HSE gives Sn on Si's site next to interstitial C in diamond cubic Si (Fd-3m) (charge +1, spin 1/2, about Cs symmetry, nucleus: Si with 1 C at 1.83 Å, 3 Si at 2.33 to 2.65 Å and 1 Sn at 2.70 Å, 1.83 Å from the atom with the most spin) (remark: sensitive to the k-mesh) a net spin within the atom's Voronoi cell of 0.012 electrons, a PAW-sphere s spin population of the atom of -0.004 electrons, a l = 1 component of the spin population in the atom's PAW sphere of -0.011 electrons and a d-projected spin magnetization within the atom's PAW sphere of 0.014 electrons.